Computed values

Task: estimate the r²SCAN+rVV10 result for Cd₂ZnTe₂Se (#9).
Answer: shear modulus μ 17 GPa and E 46 GPa